Within r2SCAN ΔSCF on r2SCAN+rVV10 geometries, a Hf atom (bonded to 12 C) of intact adsorbed HfCp2Me2 on OH-terminated m-HfO$_{2}$(-111) (terminal OH: 2.3 nm⁻², bridging OH: 2.3 nm⁻²) (surface coverage 0.76 nm⁻²) (remark: its lab check passed, but had no case like this; less sure for a transition metal in a compound) is found to have a core-level Hf 4f7/2 binding-energy shift (relative to the substrate's own line) of -0.32 eV, an initial-state part of the Hf 4f7/2 shift (relative to the substrate's own line) of -0.16 eV and a final-state (screening) part of the Hf 4f7/2 shift (relative to the substrate's own line) of -0.16 eV.
thermal ALD of RhSi on silicon-terminated RhSi(011) (MnP structure type, b < a < c) with [RhCl(CO)$_{2}$]2 as the precursor followed by SiH$_{3}$Cl as the co-reactant (doses: 10 Pa for 2 s then 100 Pa for 10 s, with 5 s purges) was studied in a mean-field microkinetic model on RPBE//rev-vdW-DF2 (worse than guessing on published processes) (remark: this model missed its lab check; growth from the precursor alone may be false; the model has no sink for the precursor's carbon, so any that stays limits growth; some by-products' volatility is assumed; saturation is unsure, as dense layers rebuild the surface; no growth of RhSi; that may be false, as this functional puts deposition too far uphill), where its net Rh growth per cycle (100 °C) equals 0.044 atoms/nm² and its net Si growth per cycle (100 °C) equals 0.044 atoms/nm².